Simulation summary

[r²SCAN+rVV10] clean Ru(0001) surface, surface Ru atom (bonded to H and 9 Ru, and to 2 C of the adsorbate; 0.1 Å above the adsorbate-free surface's top heavy atom) beside intact adsorbed 3-hexyne, adsorbed at an areal density of 0.99/nm²: ruthenium–hydrogen bond length = 2.07 Å, shortest Ru–Ru bond length = 2.61 Å, maximum bond distance r_max(Ru–Ru) = 2.81 Å, distance from Ru to the nearest C atom of the adsorbate = 2.22 Å, maximum bond length r_max(Ru–C_ads) = 2.57 Å